Simulation summary

compound & space group & system & functional & remark & directional harmonic mean hole mass ⟨1/mh*⟩⁻¹ [m_0] & expt. \\
\hline
BaSrTi2O6 & Cm & - & DFT (PBEsol) & doubtful & 1.137 & - \\
La4Hf3O12 & R-3, no. 148 & - & DFT (PBEsol) & - & 1.103 & - \\
CdS & P63mc, no. 186 & - & mBJ & - & 0.586 & CdS (wurtzite, zincblende): hole mass 0.8 m_e (300 K) \\
Pt2ZrTiS8 & - & sheet, constrained to the Hf2ZrTiS8 lattice & DFT (PBE) & - & 0.337 & - \\